r²SCAN run on a-In–Ga–Zn–O with cation ratio In:Ga:Zn = 4:1:1, O atom (bonded to 4 In; to 3 In without the defect; 3.03 Å from the defect) at interstitial H (charge -1; as H on metal; nearest metals In at 1.8 Å, In at 3.1 Å, In at 3.4 Å, In at 3.5 Å and In at 3.5 Å) (remark: such values missed their lab check; a learned potential made the glass; usually not the lowest form at this charge) finished: ¹⁷O quadrupole coupling constant (C_Q) = 3.12 MHz, asymmetry parameter η of the electric field gradient tensor = 0.56
LAK with a full core hole on r2SCAN geometries run on a-In–Ga–Zn–O with cation ratio In:Ga:Zn = 1:1:2, hydroxyl's O at interstitial H (charge +1) (remark: such values missed their lab check; a learned potential made the glass; some sites include a lasting rearrangement of the glass) finished: change in centroid energy of an atom's O K-edge absorption on introducing the defect, averaged over the 3 sites with a first coordination shell of 1 In and 1 Ga = 0.87 eV, shift of the O K-edge absorption centroid relative to the same atom without the defect, mean over the 3 sites bonded to 1 In, 1 Ga and 1 Zn = 1.07 eV, change in centroid energy of an atom's O K-edge absorption on introducing the defect, averaged over the 9 sites with a first coordination shell of 1 In and 2 Zn = 0.90 eV, mean O K-edge center-of-mass shift with respect to the defect-free structure at the same site, 3 sites bonded to 3 Zn = 0.93 eV